Calculations on Ni5TlP (space group P4/mmm, no. 123) with PBEsol yield a formation energy of -0.2 eV per atom. Calculations on WCoPt2 (space group P4/mmm, no. 123) with PBEsol (remark: not the ground state) yield a density of 18.92 g/cm³, a mean distance to the nearest neighbour of 2.673 Å, a lattice constant a of 3.780 Å, a lattice constant c of 3.888 Å and a mean distance from the W site to its 12 nearest neighbours of 2.698 Å. Calculations on CuO (space group R3m, no. 160) with PBEsol yield a density of states within about 0.2 eV of the Fermi level of 1.165 states/eV per atom. Calculations on GaInCr2O8 (space group P-3m1, no. 164) with PBEsol yield a formation energy of -1.7 eV per atom. Calculations on La4PtO8 (space group Cmmm, no. 65) with r²SCAN+rVV10 yield an electron effective mass of 0.58 electron masses. With r2SCAN, we obtain for V2TiReS8 (space group Amm2, no. 38) (remark: doubtful: it includes the strain energy of another functional's geometry) an energy relative to the Pmm2 order with 57% unlike pairs of 11.77 meV/atom. With MACE-MPA-0 (machine-learned potential), we obtain for W3Ir (space group Pm-3n, no. 223) (remark: without LO-TO splitting) a highest zone-center phonon of 156 cm⁻¹. With MVS, we obtain for ScOF (space group Pmmn, no. 59) a calculated smallest direct gap of 5.264 eV.